First-principles data

| formula | system | theory | remark | result |
|---|---|---|---|---|
| the superlattice extrinsic stacking fault on (1 1 1) with displacement vector 1/3[-1 -1 2] on each of two planes in L12 Al3Lu | - | LAK + Landauer transport | the same calculation in r2SCAN missed its lab check on pure metals' clean boundaries | specific resistance 0.811 fΩ m²; mean electron reflection probability 30.4 %; Landauer conductance per area 0.3752 ×10¹⁵ S/m² |
| the bcc Mo(001) / Si-terminated fluorite CoSi2(001) junction | listed from the bottom up, matched at 13:9 surface cells, strained by up to 0.4%, each crystal's close-packed rows turned from the last one's by 34° | PBEsol + Landauer transport | the same calculation in r2SCAN missed its lab check on sharp joins of pure metals; an idealized interface | specific resistance 3.17 fΩ m²; mean electron reflection probability (incident from the lower Mo) 81.4 %; mean electron reflection probability (incident from the upper CoSi2) 69.3 %; Landauer conductance per area 0.2380 ×10¹⁵ S/m² |
| [111] asymmetric tilt GB, 19.1°, (-1 5 -4)/(-1 2 -1), in fcc Cu | - | PBEsol + Landauer transport | the same calculation in r2SCAN missed its lab check; a lower structure may exist; may depend on the cell's size; may not be converged | specific resistance 0.147 fΩ m²; mean electron reflection probability (incident from the (-1 5 -4) grain) 15.7 %; mean electron reflection probability (incident from the (-1 2 -1) grain) 13.2 %; Landauer conductance per area 0.9816 ×10¹⁵ S/m² |
| Σ33 (225)[1-10] symmetric tilt grain boundary in bcc Mo | - | r2SCAN + Landauer transport | this method missed its lab check; may not be converged | specific resistance 0.744 fΩ m²; mean electron reflection probability 47.4 %; Landauer conductance per area 0.6376 ×10¹⁵ S/m² |